First-principles data

According to HSE06, a random alloy of In1.792Lu0.208O3 (space group Ia-3) has a theoretical band gap bowing parameter of 0.22 eV.
At the HSE06 level, a random alloy of In1.792Sc0.208O3 (space group Ia-3) shows a theoretical band gap bowing parameter of -0.35 eV.
At the HSE06 level, a random alloy of ZnSn0.875Ge0.125P2 (space group I-42d) shows a theoretical band gap bowing parameter of 0.65 eV.
At the HSE06 level, a random alloy of CdGe0.5Si0.5P2 (space group I-42d) shows a theoretical band gap bowing parameter of 0.08 eV.
According to HSE06, a random alloy of CdSiAsP (space group I-42d) has a theoretical band gap bowing parameter of 0.25 eV.
According to HSE06, a configurationally random alloy of CdSi0.9Sn0.1P2 (space group I-42d) has a theoretical band gap bowing parameter of 0.39 eV.
At the HSE06 level, a random alloy of Bi1.8As0.2Te3 (space group R-3m) shows a theoretical band gap bowing parameter of 0.28 eV.
According to HSE06, a configurationally random alloy of CuB0.25In0.75Se2 (space group I-42d) has a theoretical band gap bowing parameter of 1.58 eV.